DFT-PBEsol run on Ta2AlC MAX phase, Re substituting for Al, substitution level 1/8 finished: average DOS within approximately ±0.4 eV of the Fermi level = 0.387 states/eV per atom
DFT (LDA) run on Ti2Sn3SSe9 in P1, triclinic finished: average DOS within approximately ±0.4 eV of the Fermi level = 0.404 states/eV per atom
DFT-PBEsol run on Ca2Co4Ge3P in P4mm finished: average DOS within approximately ±0.4 eV of the Fermi level = 0.598 states/eV per atom, spin polarisation in the vicinity of the Fermi level = 6.18 %, largest local spin magnetic moment μ_spin = 0.216 μB
DFT-r2SCAN run on Co6Ga5Al in Cmmm, neutral Ga vacancy (site 2 of 3), 36-atom cell finished: average DOS within approximately ±0.4 eV of the Fermi level = 0.399 states/eV per atom
DFT-HSE06 run on Zr2InN MAX phase, P substituting for N, 25% P doping finished: average DOS within approximately ±0.4 eV of the Fermi level = 0.345 states/eV per atom
HSE06+D3(BJ) run on TaNb2WS8 in Imm2, orthorhombic, neutral Nb vacancy defect, supercell of 24 atoms finished: average DOS within approximately ±0.4 eV of the Fermi level = 0.335 states/eV per atom
r2SCAN+D3(BJ) run on WMoTe4 in Pmn2_1, orthorhombic, As substituting for Te (site 1 of 4), 12.5% As doping finished: average DOS within approximately ±0.4 eV of the Fermi level = 0.319 states/eV per atom
rSCAN run on Ti5Sn3 in P6_3/mcm, hexagonal, Rh substituting for Ti (8-fold site), substitution level 1/20 finished: average DOS within approximately ±0.4 eV of the Fermi level = 0.887 states/eV per atom
PBEsol+SOC run on VFe2S4 in Cm (remark: doubtful: a missing or small moment may come from starting with too little spin, or none) finished: average DOS within approximately ±0.4 eV of the Fermi level = 0.739 states/eV per atom
DFT-r2SCAN run on Mg4Au3Ge in P4/mmm, tetragonal, neutral Mg-on-Au antisite defect (next to 6 Au and 8 Mg), supercell of 32 atoms finished: average DOS within approximately ±0.4 eV of the Fermi level = 0.266 states/eV per atom
DFT-r2SCAN run on Ir2Co2PbGeO12 in P31m, trigonal (remark: doubtful) finished: average DOS within approximately ±0.4 eV of the Fermi level = 0.474 states/eV per atom, spin polarisation in the vicinity of the Fermi level = -37.31 %, largest local spin magnetic moment μ_spin = 0.869 μB
rev-vdW-DF2 run on YTaAl in P4/nmm, tetragonal finished: average DOS within approximately ±0.4 eV of the Fermi level = 0.915 states/eV per atom
r2SCAN+SOC run on Sr3Mg4Au4 in Immm, orthorhombic, neutral Mg-on-Au antisite defect (8-fold site), supercell of 33 atoms finished: average DOS within approximately ±0.4 eV of the Fermi level = 0.481 states/eV per atom
DFT-r2SCAN run on La4GeBiTe2 in P2/m, Sr substituting for La (next to 1 Bi, 2 Ge and 3 Te), 1 in 16 finished: average DOS within approximately ±0.4 eV of the Fermi level = 0.298 states/eV per atom
DFT-HSE06 run on Rh5Sn7 in I4mm finished: average DOS within approximately ±0.4 eV of the Fermi level = 0.310 states/eV per atom
DFT-HSE06 run on Ca2PdCuP2 in P-6m2, hexagonal, neutral Ca vacancy defect, supercell of 24 atoms finished: average DOS within approximately ±0.4 eV of the Fermi level = 0.344 states/eV per atom